DFT results

crystal & space group & case & functional & remark & surface energy γ [J/m2] \\
\hline
CaLaMnNbO$_{6}$ & Pc, #7 & (10$\bar{1}$) surface plane & r2SCAN & - & 1.2 \\
MnCuAl$_{2}$ & I4/mmm, #139 & (100) surface plane & r2SCAN & - & 1.4 \\
LaAsTe & Pnma, #62 & (101) surface plane & r2SCAN & - & 0.7 \\
ordered Ba$_{0.75}$Sr$_{0.25}$TiO$_{3}$ & I4mm, #107 & (310) surface plane & r2SCAN & - & 1.2 \\
Mo$_{2}$N & P6$_{3}$/mmc, #194 & (10$\bar{1}$1) surface plane & r2SCAN & - & 2.9 \\
Fe2BeSi & I4/mmm & (112) surface & r2SCAN & - & 2.1 \\
2H-AgGaO2 & P63/mmc & (10-10) surface & r2SCAN & - & 0.8 \\
ZnHf$_{6}$N$_{3}$ & P2$_{1}$/m, #11 & (30$\bar{1}$) surface plane & r2SCAN & - & 1.7 \\
YNiGa & Pnma, #62 & (100) surface plane, NM calculation & r²SCAN+rVV10 & - & 1.7 \\
MoGe2 & Pnma & (001) surface & r2SCAN & - & 1.7 \\
Co$_{3}$Pd$_{5}$ & P4/mmm, #123 & (001) surface plane & RPBE & - & 1.1 \\
ZrMoSi & Pnma & (001) surface & r2SCAN & - & 2.5 \\
Mo$_{4}$N$_{3}$ & Imm2, #44 & (001) surface plane & r2SCAN & perhaps lowered by a distortion & 1.3 \\
Nb$_{2}$C & Pnma, #62 & (301) surface plane & r2SCAN & - & 2.9 \\
Hf$_{24}$InSi$_{15}$ & Imm2, #44 & (110) surface plane & r2SCAN & - & 2.1 \\
TiW & Fd$\bar{3}$m, #227 & (331) surface plane & r2SCAN & - & 2.5 \\
C5H7ON3S·3H2O & P-1 & (110) surface & r²SCAN+rVV10 & - & 0.2 \\
CuZr4S8 & P3m1 & (0001) surface & r2SCAN & - & 0.1 \\
SeF$_{4}$ & P2$_{1}$2$_{1}$2$_{1}$, #19 & (102) surface plane & r²SCAN+rVV10 & - & 0.2 \\
Zr$_{5}$Hg$_{3}$ & I4/mcm, #140 & (101) surface plane & r2SCAN & - & 1.5 \\
ordered CuAlTe$_{1.5}$S$_{0.5}$ & C2, #5 & (110) surface plane & r2SCAN & - & 0.4 \\
Lu$_{3}$SnC & Pm$\bar{3}$m, #221 & (310) surface plane & r²SCAN+rVV10 & - & 1.7 \\
Ta2W & I4/mmm & (105) surface & r2SCAN & - & 3.0 \\
Ca4As2S & I-42d & (100) surface & r²SCAN+rVV10 & may be polar & 1.1 \\